r2SCAN+rVV10 predicts that K2PtCl6-type rubidium hexachlorozirconate has a computed E<sub>g</sub> of 3.94 eV.
r²SCAN predicts that SrMn<sub>4</sub>O<sub>8</sub> (space group C2/m, monoclinic) has a shear modulus μ of 44 GPa and a modulus of elasticity of 113 GPa.
r²SCAN predicts that VNi<sub>15</sub>Al<sub>4</sub> (space group R-3m, rhombohedral) (elements: metals) has a lowest formation energy of an A<sub>B</sub> + B<sub>A</sub> antisite defect pair of -0.23 eV.
r²SCAN gives Sc<sub>3</sub>PN (space group Cmcm, orthorhombic) a V/N of 15.8 A^3/atom.
r²SCAN predicts that Y<sub>2</sub>ZnS<sub>4</sub> (space group Pnma, orthorhombic) has a magnetization M of 0.00 μ_B/atom.
r²SCAN gives BaPd<sub>2</sub>O<sub>4</sub> (space group I4<sub>1</sub>/a, tetragonal) a V/N of 14.6 A^3/atom.
r²SCAN gives a Br<sub>i</sub> center in MnCo<sub>10</sub>B<sub>3</sub> (space group Fm-3m, cubic) a binding energy of an extra bromine atom to the host lattice of -2.91 eV, a relaxation volume Ω<sub>rel</sub> of an interstitial bromine atom of 12.3 Å³ and a Δμ<sub>tot</sub> of the cell upon incorporation of a single Br atom of -0.25 Bohr magnetons.
HSE06, as a correction to r2SCAN predicts that the (01-12) surface of MgCN2 (space group R-3m) has an IP (HSE06) of 6.16 eV and a depth of the HSE06 conduction band minimum below the vacuum level of 1.00 eV.